Calculated properties

LaPdSiN (space group P4/nmm); DFT (r2SCAN); ε′(633 nm): 2.8; imaginary part of the dielectric function at 633 nm: 6.2
ScPd$_{3}$Au$_{3}$ (space group R$\bar{3}$); DFT (r2SCAN); EFG V$_{zz}$ (Sc): 0.51 ×10²¹ V/m²; η$_{Q}$(Sc): 0.00; absolute value of eQV_zz/h at the scandium nucleus: 2.69 MHz; highest-frequency Sc NQR line: 0.577 MHz; EFG V$_{zz}$ (Pd): 4.36 ×10²¹ V/m²; η$_{Q}$(Pd): 0.67
C$_{16}$H$_{15}$BrN$_{2}$O (space group P$\bar{1}$); r2SCAN+rVV10; mean atomic volume: 9.9 Å³ per atom
NbMo$_{5}$ (space group C2/m); DFT (r2SCAN); unscreened plasma energy of the conduction electrons: 7.86 eV; smallest principal Drude plasma energy ħω_p: 7.70 eV; lowest-energy plasmon: 11.15 eV; −Re(ε)/Im(ε) at a wavelength of 633 nm: 0.03; percentage of solar radiation absorbed by an opaque slab: 33 %; VLT (10 nm film): 14 %
Ca$_{8}$PdZn$_{2}$ (space group C2/m); DFT (r2SCAN); absolute value of eQV_zz/h at the zinc nucleus: 7.65 MHz; highest-frequency Zn NQR line: 2.20 MHz
Sr$_{2}$CuGa$_{3}$Sn$_{4}$ (space group P$\bar{4}$m2); DFT (r2SCAN); mean atomic volume: 25.2 Å³ per atom
C$_{7}$H$_{7}$BrSe (space group Pna2$_{1}$); r2SCAN+rVV10; energy offset between the first and second valence bands: 0.00 eV
Zr$_{3}$RuAl$_{3}$Si$_{2}$ (space group P$\bar{6}$2m); DFT (r2SCAN); mean atomic volume: 16.9 Å³ per atom
La$_{2}$NiAg (space group P2$_{1}$/m); DFT (r2SCAN); product of resistivity and electron mean free path along the least favourable axis: 24.9 ×10⁻¹⁶ Ω m²
NpHBr$_{2}$ (space group P6$_{3}$/mmc); r2SCAN+rVV10; EFG V$_{zz}$ (H): -0.46 ×10²¹ V/m²; η$_{Q}$(H): 0.02; absolute value of eQV_zz/h at the hydrogen nucleus: 0.031 MHz; highest-frequency H NQR line: 0.024 MHz; EFG V$_{zz}$ (Br): 3.87 ×10²¹ V/m²; η$_{Q}$(Br): 0.21
Zr2RuCu (space group P4/mmm); DFT (r2SCAN); Zr 4d electron count per atom (filled states): 3.1; normalized first moment of the occupied Zr 4d projected density of states about E$_{F}$: -2.42 eV; Ru 4d electron count per atom (filled states): 7.4; normalized first moment of the occupied Ru 4d projected density of states about E$_{F}$: -2.66 eV; Cu 3d electron count per atom (filled states): 9.6; normalized first moment of the occupied Cu 3d projected density of states about E$_{F}$: -3.44 eV
PaCo$_{2}$SiC (space group Cmcm); DFT (r2SCAN); plasma frequency: 1.74 eV; RMS Fermi velocity: 1.68 ×10⁵ m/s; ρ$_{0}$ × λ: 30.0 ×10⁻¹⁶ Ω m²; smallest principal plasma frequency: 1.68 eV; largest intraband plasma frequency: 1.85 eV; resistivity scaling figure of merit ρλ for the best axis: 28.4 ×10⁻¹⁶ Ω m²
RbGeSbBr$_{6}$ (space group P312); r2SCAN+rVV10 shifted to the HSE06 gap; n$_{⊥c}$ (λ = 589 nm): 2.26; refractive index along the c axis at 589 nm: 2.22
Mg4NiPd3 (space group R-3m); DFT (r2SCAN); EFG V$_{zz}$ (Ni): 0.27 ×10²¹ V/m²; η$_{Q}$(Ni): 0.00; absolute value of eQV_zz/h at the nickel nucleus: 1.06 MHz; highest-frequency Ni NQR line: 0.530 MHz
NaLiV$_{2}$O$_{6}$ (space group C2/c); DFT (r2SCAN); energy offset between the first and second valence bands: 0.00 eV
AuSiF$_{6}$ (space group P$\bar{1}$); DFT (r2SCAN); elastic modulus c$_{44}$: 23.5 GPa; elastic modulus c$_{55}$: 24.8 GPa; elastic modulus c$_{66}$: 13.8 GPa; elastic modulus c$_{14}$: 13.6 GPa; elastic modulus c$_{15}$: -10.3 GPa; elastic modulus c$_{16}$: -2.7 GPa